Computed values

According to rev-vdW-DF2, CH₃CH₂O adsorbed on Mo(110) with a precoverage of 2.7 CH₂CHCH₂ nm⁻² (1.12 nm² cell) has a nearest-neighbour O_ads–Mo_surf distance of 2.14 angstrom, a C-H bond length of the adsorbed species of 1.10 angstrom, an intramolecular C–C bond length of the adsorbed species of 1.51 angstrom and a C-O bond length of the adsorbed species of 1.45 angstrom.